amorphous SiO2 with 4.1 OH per nm², band of the antisymmetric deformation of CH3 bonded to Si (2 modes per cell) at the reacting site after the step O-H* + SiMe2(NMe2)2 → O-SiMe(NMe2)2* + CH4, 1.5 nm² cell
functional: rev-vdW-DF2
remark: such values missed their lab check in r2SCAN+rVV10; one small patch, and a learned potential made the glass; the product may have lower forms
harmonic wavenumber (intensity-weighted mean): 1403 cm-1

monoclinic hafnium oxide [P2₁/c], complex of an interstitial hydrogen atom and oxygen-site carbon (Hᵢ–C_{O}), charge +3, at a 3-fold site of O, C1 symmetry, local vibrational mode: the highest of 5, mainly a stretch of C-H
functional: HSE06 at r²SCAN's lattice
harmonic wavenumber: 3221 cm-1

gallium nitride, complex of nitrogen-site fluorine and gallium-site boron (F_{N}–B_{Ga}), charge +2, Cs symmetry, local vibrational mode: the highest of 9
functional: RPBE at r²SCAN's lattice
harmonic wavenumber: 957 cm-1

H–Si(100)(2×1) with one Si–H bond per dimer atom, band of the N-C stretch of CH2 bonded to C and N (mixed with the N-C stretch of CH3 bonded to N; skeletal bend at Hf bonded to three N and Si; the higher in wavenumber of 2 such; 3 modes per cell) at the reacting site after the step Si-H* + Hf(NEtMe)4 → Si-Hf(NEtMe)3* + HNEtMe, supercell cross-section 1.2 nm²
functional: DFT-PBEsol
remark: the product may have lower forms
harmonic wavenumber (intensity-weighted mean): 1163 cm-1